Computed values

PBEsol predicts that MnSnGe (space group I4mm) (spiral order, spins rotating in 90° steps) (remark: doubtful) has a relative total energy (ferromagnetic start = 0) of 89.77 meV per Mn atom. AM05 predicts that Zr2Mn6B (space group Fm-3m) (↑↑↓ spin order) (remark: doubtful: it includes the strain energy of another functional's geometry) has a relative total energy (ferromagnetic start = 0) of 60.58 meV per Mn atom. r²SCAN predicts that Mn3Si (space group P63/mmc) (↑↑↓ spin order) (remark: doubtful) has a relative total energy (ferromagnetic start = 0) of -83.55 meV per Mn atom. r²SCAN gives YMnC2 (space group Cmcm) (↑↑↓↓ spin order) (remark: doubtful) a relative total energy (ferromagnetic start = 0) of 112.7 meV per Mn atom. HSE06 gives Mn2N (space group P-31m) (spins up-up-down) (remark: doubtful: it includes the strain energy of another functional's geometry) a relative total energy (ferromagnetic start = 0) of -228.0 meV per Mn atom. SCAN+rVV10 gives MnHgTe2 (space group R-3m) (↑↑↓↓ spin order) (remark: doubtful) a relative total energy (ferromagnetic start = 0) of 103.2 meV per Mn atom. HSE06 gives MnPdP (space group P-62m) (120° magnetically ordered state) (remark: doubtful: the result may owe much to the strain of another method's geometry) a relative total energy (ferromagnetic start = 0) of 66.74 meV per Mn atom. r²SCAN predicts that LaMnGe (space group Pmmn) (spins up-up-down-down) (remark: doubtful) has a relative total energy (ferromagnetic start = 0) of -48.34 meV per Mn atom.